r2SCAN run on F_O defect in amorphous InGaZnO4 with a low mass density of 5.24 g cm⁻³, at an O site originally bonded to Zn at 1.99 Å, Zn at 2.00 Å, In at 2.05 Å, In at 2.16 Å (remark: a learned potential made the glass; not checked against measurements; one site in one model) finished: ΔE for filling V_O with ½F2 (q = 0 → +1, E_F = E_CBM, negative if favorable) = -4.14 eV, ΔE for filling V_O with ½F2 (q = +2 → +1, E_F = E_CBM, negative if favorable) = -3.98 eV